Formula & Symmetry & System & Functional & Remark & Result \\
\hline
BiSbSe$_{2}$Te & - & atomically thin sheet, two layers, turned 180°, Se over Te & HSEsol & doubtful & conduction band minimum below the vacuum level 4.68 eV \\
Ta$_{2}$Nb$_{2}$C$_{2}$TeS & Pmn2$_{1}$, orthorhombic & 2 + 2 superlattice & DFT-PBE & - & ΔH$_{f}$ -0.27 eV/atom \\
Ba$_{2}$TaSnO$_{6}$ & Fm-3m, cubic & 1 + 1 superlattice & DFT-PBEsol & - & atomic volume 14.9 Å³/atom \\
WSSe & - & atomically thin sheet & DFT-PBE & doubtful & ionization potential (IP) 5.74 eV \\